Computed values

Compound & Case & Method & Remark & Theoretical band gap (counting any defect levels) [eV] \\
\hline
HfO$_2$ (polar orthorhombic, No. 29) doped with Sc on 6.25% of cation sites and H on 3.12% of anion sites & σ = 0, single SQS configuration, Hf$_{30}$Sc$_2$O$_{62}$H$_2$ & DFT (LDA) & not checked against measurements & 4.22 \\